First-principles data

crystal; system; theory; remark; result
amorphous In-Ga-Zn oxide (In:Ga:Zn = 4:1:1); O atom (bonded to 4 In at 2.08 to 2.39 Å), defect-free, quenched sample 6; LAK on r²SCAN geometries; "such values missed their lab check; a learned potential made the glass; the sign means little, as η is near 1"; ¹⁷O NMR quadrupolar coupling parameter C_Q -3.06 MHz
F-terminated α-Al2O3(0001) (10.2 F/nm²); "ligand transfer F* + TiCl4 → Cl* + TiFCl3, which hands Cl to a top Al atom (originally bonded to 2 O and 2 F; already with 2 Cl in place of as many F), 1.37 nm² cell"; RPBE//r²SCAN+rVV10; "not checked against measurements; the ligand ends on another atom; the starting surface has a lower form"; overall reaction energy, separated reactants to separated products 0.01 eV
cubic yttria; copper atom occupying an yttrium lattice site (Cu_{Y}), charge -1, spin 1/2, on the Y site with 6 O at a mean 2.28 Å, about C1 symmetry, nucleus: Cu with 4 O at 1.96 to 2.13 Å, part of the defect and with the most spin; PBEsol on HSE06 geometries; "transition-metal guests' couplings missed their lab check; much of the isotropic part may be the PAW potential's error; the orbital term is left out, and may be large"; isotropic hyperfine coupling constant a_iso for ⁶³Cu -228 MHz
Zn at the Mo(110)/Ti(0001) coincidence interface; one solute atom per 1.05 nm², matched at 15:14 surface cells, rotated by 0.4°, Ti strained by 1.4% and -0.6%; DFT (r2SCAN); "not checked against measurements; an idealized interface, with no sites tried inside the Ti; the partner has distorted; may depend strongly on the coverage; the host has moments that may be an artifact"; E_seg,FS (solute, bulk Mo substitutional site to Mo fracture surface, negative if bound) -1.00 eV
AlH2(acac)(ads) → AlH2(ads) + acac(ads) on Co(0001); acac: acetylacetonate; optB88-vdW//rev-vdW-DF2; "the same calculation in rev-vdW-DF2 missed its lab check; the path may rise further; only an estimate, as no saddle converged; a reactant or product has no intact minimum"; "forward barrier Ea,fwd, referenced to the adsorbed reactant 0.76 eV; ETS relative to the gas-phase reactant -1.07 eV"
a shorted capacitor of polar (Pca21) Hf0.5Zr0.5O2 (111) between Ir(111) electrodes; 6 cation planes thick, ordered alloy, fcc Ir strained to fit the film, abrupt single-domain model, polarization counted from cubic fluorite, with 1/2 O added for each outermost cation at its top interface, polarized away from the top interface; RPBE on r²SCAN+rVV10 geometries; "not checked against measurements; includes any change in the interface's reconstruction"; energy relative to the stoichiometric interface (O2 reference at 0 K, uncorrected) -1.06 eV per O added
(2×1)-reconstructed Si0.5Ge0.5(100) surface with every dimer atom capped by a single H, after adsorbing 19.6 × 10¹⁴ O atoms/cm²; removal of one surface atom as GeH2(g), 1.23 nm² cell; r²SCAN+rVV10; "not checked against measurements; a rebuilt layer, which a real surface needn't reach; an upper bound; one random arrangement of the alloy"; lowest removal energy found among the sites, with any ligands supplied by the surface 3.13 eV
O_i near the interfaces of the Hf0.5Zr0.5O2/SiO2/Si(001) stack; 0.3 Å into the amorphous Hf0.5Zr0.5O2 from interface 2, the first interface of SiO2 with Hf0.5Zr0.5O2, bonded to 1 Hf + 1 O + 1 Zr at charge 0, bonded to 1 Si + 1 Zr at charge -2; HISS; "one site in one model; one charge is only metastable; the defect moves or rebonds away from this site; the same calculation in HSE06 missed its lab check"; ε(0/-2) − E_VBM, Si -0.76 eV